First-principles data

5 Au atoms clustered on an α-cristobalite SiO2(101) surface having 4.9 single surface hydroxyls (one OH per Si) per nm², lowest-energy structure found, unreacted with the surface; r2SCAN+rVV10 (remark: this method missed its lab check; may include a change of the surface itself); reaction energy for cluster(N) → cluster(N−1) + isolated adatom, all adsorbed: 1.79 eV